Computed values

With DD-r2SCAN, we obtain for a complex of a F atom occupying a N lattice site and a B atom occupying a Ga lattice site (F_N–B_Ga) in hexagonal gallium nitride (lowest-energy configuration for each charge state) (remark: not checked against measurements) a lowest of the three principal elastic dipole components, charge +2, Fermi level pinned to the VBM (positive = lattice dilation) of -14.2 eV, an elastic dipole P_mid (intermediate eigenvalue, positive for outward expansion of the crystal), charge +2, E_F = VBM of -7.4 eV and a highest principal component of the elastic dipole tensor, P_max (charge state +2, Fermi level at the valence band maximum, positive for expansion of the host) of 5.3 eV. Calculations on a complex of a missing O atom and a Cl atom occupying an O lattice site (v_O–Cl_O) in monoclinic zirconia (space group P2_1/c, #14) (charge -2, spin 1/2, on the O site with 4 Zr at a mean 2.21 Å and the O site with 3 Zr at a mean 2.09 Å, about C1 symmetry, nucleus: Zr with 7 O at 2.05 to 2.40 Å, 5.65 Å from the atom with the most spin) with r2SCAN on HSE06 geometries (remark: not checked against measurements) yield a quadrupolar coupling constant of ⁹¹Zr of 23.8 MHz. With RPBE//rev-vdW-DF2, we obtain for Mo(111) with adsorbed HCOOH (remark: the same calculation in rev-vdW-DF2 missed its lab check) an adsorbate binding energy (negative = attractive) of -0.90 eV and a formation energy relative to H2O(g), CH4(g) and H2(g) of 1.23 eV. Calculations on HfCp(NMe2)3 adsorbed on hydroxylated bixbyite Y2O3(111), with 3.1 bridging OH per nm² (coverage 0.52 × 10¹⁴ cm⁻², molecular state) with HSE06-D3//r2SCAN+rVV10 (remark: not checked against measurements; a bond of the surface opens) yield an electronic adsorption energy ΔE_ads, exothermic negative of -1.73 eV. With r²SCAN, we obtain for an O atom (bonded to 1 In, 1 Ga and 1 Zn; 3.77 Å from the defect) at an O vacancy (charge +2; the missing O was bonded to 1 In, 1 Ga and 1 Zn; nearest metals Ga at 1.9 Å, In at 2.1 Å, Zn at 2.3 Å, Zn at 3.2 Å and Zn at 3.3 Å) in amorphous In-Ga-Zn-O (In:Ga:Zn = 1:1:4) (remark: such values missed their lab check; a learned potential made the glass; includes a lasting rearrangement of the glass) a ¹⁷O quadrupole coupling C_Q (eQV_zz/h) of 5.57 MHz and a quadrupolar asymmetry parameter η_Q of 0.63. With rev-vdW-DF2, we obtain for Ga_B–V_N complex in free-standing monolayer h-BN (remark: not checked against measurements) a binding energy (energy released on pairing) for neutral defects of 3.76 eV. Calculations on Te at the Se site of monolayer PdSe2 in the pentagonal phase (free-standing) with r2SCAN+rVV10 (remark: a lower bound, as the guest's own compounds aren't counted; not checked against measurements) yield a neutral defect formation energy under Se-rich conditions, with μ_Te referenced to solid Te of 0.12 eV and a neutral defect formation energy under Pd-rich conditions, with μ_Te referenced to solid Te of -0.13 eV. Calculations on missing O atom near the interface of amorphous SiO2 with amorphous InGaZnO4, atomistic model 2 (5.4 Å into the amorphous SiO2 from interface 1, total charge 0, reaction: Si-Si + H2 → Si-H + H-Si) with r2SCAN + harmonic transition-state theory (remark: one path at one site in one model; may include a change elsewhere in the stack; only H's modes are counted; no tunnelling; not checked against measurements) yield a k_f,H/k_f,D at 125 °C of 1.8, a k_f,H/k_f,D at 400 °C of 1.9, a deuterium kinetic isotope effect (k_H/k_D) for the backward reaction at 125 °C of 2.8 and a deuterium kinetic isotope effect (k_H/k_D) for the backward reaction at 400 °C of 2.0. Calculations on the gas-phase dissociative electron attachment e⁻ + CH2tBu → CH3C(CH)(CH3)2⁻ + H (parent molecule: neopentyl radical) with CCSD(T)//ωB97X-D3(BJ) (remark: not checked against measurements) yield a thermochemical reaction threshold ΔE(0 K) of 3.91 eV. Calculations on one HF molecule in porous OSG (SiCOH) with CH3/Si = 2/3 (Si27C18O45H54 cell) (lowest-energy site in one cell, centered 2.65 Å from the nearest atom of the pristine glass, shortest contact H–O 1.66 Å) with r2SCAN on r2SCAN+rVV10 geometries (remark: not checked against measurements; the glass is a bond-switching model) yield an E_sol (vs. free gas, < 0 if bound) of -0.44 eV. Calculations on an unsupported (101) nanosheet comprising 6 cationic layers of t-HfO2 (P42/nmc) (indices referred to a 3.6 × 3.6 × 5.2 Å cell, clean surfaces, 2 Sm substituting for Hf and 1 O vacancy per 45 Å² surface cell, dopants in the top cation layer) with LDA on r2SCAN+rVV10 geometries (remark: not checked against measurements; the doped film is only metastable) yield a solution energy (taking up bixbyite Sm2O3 and giving off monoclinic HfO2) of -1.074 eV per Sm and a Δ(E_vac,near − E_vac,far) on doping (faces near to and far from the dopants) of -0.25 eV. Calculations on an isolated neutral Na–Br atom pair (lowest electronic state found, relative to the separated-atom limit) with scalar-relativistic Hartree-Fock (remark: not checked against measurements) yield a pair interaction energy at an interatomic distance of 0.5 Å of 798.2 eV, a pair interaction energy at an interatomic distance of 0.6 Å of 470.3 eV, a pair interaction energy at an interatomic distance of 0.7 Å of 276.3 eV, a pair interaction energy at an interatomic distance of 0.8 Å of 165.1 eV, a pair interaction energy at an interatomic distance of 0.9 Å of 102.8 eV and a pair interaction energy at an interatomic distance of 1 Å of 67.05 eV. With HSE06 on r2SCAN geometries, we obtain for a Ga atom (bonded to 4 O; 3.16 Å from the defect) at an O vacancy holding one H (charge +1; as H on metal; the missing O was bonded to 3 In and 1 Ga; nearest metals In at 2.1 Å, In at 2.4 Å, In at 2.5 Å, Ga at 3.2 Å and Ga at 3.4 Å) in amorphous oxide of In and Ga in the atomic ratio 3:1 (remark: such values missed their lab check; a learned potential made the glass; includes a lasting rearrangement of the glass; the sign means little, as η is near 1) a C_Q(⁷¹Ga) of -15.4 MHz. With HSE06 on r2SCAN geometries, we obtain for an H atom (neighbours Ga at 1.64 Å (which has 3 O), Zn at 1.80 Å (4 O); nearest O at 2.60 and 2.60 Å) at an O vacancy holding one H (charge 0; as H on metal; the missing O was bonded to 1 In, 1 Ga and 1 Zn; nearest metals Zn at 1.9 Å, Ga at 1.9 Å, In at 2.2 Å, Ga at 3.3 Å and Ga at 3.8 Å) in amorphous In-Ga-Zn-O (In:Ga:Zn = 3:2:1) (remark: not checked against measurements; a learned potential made the glass; this form is never the stable one in HSE06) a one-third of the trace of the ¹H hyperfine tensor of 35 MHz, a smallest-magnitude eigenvalue of the ¹H hyperfine matrix of 33.1 MHz, a ¹H hyperfine interaction along the principal axis of second-strongest coupling of 33.2 MHz and an A_max(¹H) (hyperfine principal value of largest magnitude) of 38.9 MHz. With r2SCAN+rVV10, we obtain for the reaction Ru(tmm)(CO)3 → C7H5O3Ru* + H* (by C-H scission; Ru(tmm)(CO)3 = tricarbonyl(trimethylenemethane)ruthenium) at a full inhibitor layer of (dimethylamino)trimethylsilane (bound by SiMe3(NMe2) → SiC5H14N* + ½ H2; 2.0 per nm²) on clean (0001) surface of cobalt (supercell area of 1.47 nm²) (remark: the inhibitors move aside, over an unknown barrier) a C–H distance of the forming or breaking bond in the activated complex of 1.60 Å, a H–Co distance of the forming or breaking bond in the activated complex of 1.55 Å and a C–Co distance of the forming or breaking bond in the activated complex of 1.97 Å. With HISS, we obtain for N2 as a molecular interstitial in a low-density model of amorphous InGaZnO4 at 4.75 g/cm³ (void-adjacent sites (mean), Fermi energy at the CB minimum, w.r.t. N2 gas) (remark: a learned potential made the glass; not checked against measurements; without dispersion) a ΔE_f (charge 0) of -0.10 eV. With GGA-PBEsol, we obtain for a single Mo atom adsorbed on a pseudomorphic Pd bilayer on Ru(0001) (remark: the same calculation in r2SCAN+rVV10 missed its lab check on metal adatoms; functionals disagree on its spin; the added element's arrangement is assumed) an energy of adsorption from the free atom (negative for stable adsorption) of -4.028 eV. Calculations on the V(001)/P4mm-BaTiO3(001)/V(001) junction in short circuit (16 cation planes thick, ending in TiO2 below and BaO above, bcc V strained to fit the film, abrupt single-domain model, polarized away from the top interface, reached by spontaneous reversal from the opposite polarity) with HSE06 band edges on the r2SCAN+rVV10 line-up (remark: this method missed its lab check; the electrode is strained by up to 5.9%; carriers spilled into the film in r2SCAN+rVV10, so barriers and fields reflect a pinned band edge, not the interface) yield a Schottky barrier for electrons Φ_Bn (P away from the contact) of -0.04 eV, an E_C − E_F at the interface that the polarisation points towards of 0.37 eV, a hole barrier height for polarization directed away from the interface of 3.38 eV and a p-type Schottky barrier with polarisation pointing towards the interface of 2.97 eV. Calculations on AlN(10-10), with one OH on each top Al and one H on each top N, after adsorbing 1.1 HCl per nm² (cell area 0.93 nm²) with r2SCAN+rVV10 (remark: from a provisional projection; the starting surface has a lower form) yield a mean ICOHP of the intact Al–N back bonds before modification, for surface Al bonded to 1 Cl of the added atoms of -5.43 eV and a back-bond strength as mean ICOHP after modification, intact Al–N bonds of surface Al bonded to 1 added Cl of -5.53 eV. Calculations on interstitial C in 4H-SiC (space group P63mc) (4H polytype, charge 0, Cs symmetry, local vibrational mode: the 4th highest of 4, in a phonon gap) with r²SCAN (remark: its lab check passed, but had no case like this; the ground state's spin is unsure) yield a harmonic wavenumber of 658 cm⁻¹ and a harmonic LVM frequency (defect carbon as ¹³C instead of ¹²C) of 654 cm⁻¹. With r2SCAN+rVV10, we obtain for HfCl4/a-Si3N4 (4.3 NH2 nm⁻², 4.3 NH nm⁻²) (coverage 0.86 × 10¹⁴ cm⁻², molecular state) (remark: one small patch, and a learned potential made the glass; the surface is metastable, as it has a lower form) a slab deformation energy of 0.84 eV, a ΔE_def of the adsorbate of 2.30 eV, an interaction energy of the deformed adsorbate and surface of -5.21 eV, a nonlocal vdW term of the adsorption energy of -0.55 eV, a ZPE change on adsorption of 0.02 eV and a highest normal-mode wavenumber of the adsorbate in the harmonic approximation of 360 cm⁻¹. Calculations on the reaction [C4H7O2]* + Mo(CO)6 → [C4H7O2]Mo(CO)5* + CO at a full inhibitor layer of butanoic acid (bound by nPrCOOH + OH* → C4H7O2* + H2O; 3.4 per nm²), less one molecule per cell, on amorphous SiO2 film surface with an areal OH density of 4.1/nm² (supercell area of 1.45 nm²) with r2SCAN+rVV10 (remark: an unconfirmed saddle; one patch of a glass that a learned potential made; the slab has a lower form) yield a Mo–O distance of the forming or breaking bond in the activated complex of 2.69 Å and a Mo–C distance of the forming or breaking bond in the activated complex of 2.85 Å. With ωB97M-V//r2SCAN+rVV10, we obtain for SiMe3Cl adsorbed on bare wurtzite ZnO(10-10) (coverage 0.75 × 10¹⁴ cm⁻², molecular state) (remark: not checked against measurements; at best metastable, as a reacted form is lower in r2SCAN+rVV10) an electronic adsorption energy ΔE_ads, exothermic negative of -0.93 eV. Calculations on gaseous TeCl3⁻ (anion of: tellurium trichloride) with ωB97M-V//ωB97X-D3(BJ) yield a multiplicity of the most stable spin state of 1.